DFT results

DFT (LDA) predicts that V₂Ni in Fmmm has a minimum optical phonon frequency ω_min at the Γ point (imaginary modes negative) of 138.0 cm-1.